Simulation summary

Task: estimate the DFT-r2SCAN result for gadolinium lanthanum oxide (GdLaO3) (P63/mmc).
Answer: E_f -3.56 eV/atom